DFT results

compound & method & remark & segregation energy referenced to the solute's lowest-energy site in bulk Ir (negative values favor segregation) [eV] \\
\hline
oxygen grain boundary diffusion in fcc iridium at the Σ9 (114)[1$\bar{1}$0] symmetric tilt GB & r2SCAN & this method missed its lab check & -1.52 \\